DFT results

Mg<sub>2</sub>Pb<sub>2</sub>S<sub>3</sub>Se (No. 6), S-site Cl (site 3 of 3), on 1 of 12 sublattice sites | LDA | substitution energy E<sub>sub</sub>: 0.17 eV
InAlO<sub>2</sub> (indium aluminum oxide) (No. 166), Al-site Ge, on 1 of 7 sublattice sites | GGA-PBEsol (remark: doubtful: two programs disagree under PBEsol) | substitution energy E<sub>sub</sub>: 3.82 eV
La2Ru2CGe2 (C2/m), Ca substituting for La, 1 in 8 | HSE06 | substitution energy E<sub>sub</sub>: 0.94 eV
Sr<sub>2</sub>ZnO<sub>3</sub> (strontium zinc oxide) (No. 62), O-site Br (site 1 of 3), on 1 of 24 sublattice sites | GGA-PBEsol | substitution energy E<sub>sub</sub>: 4.02 eV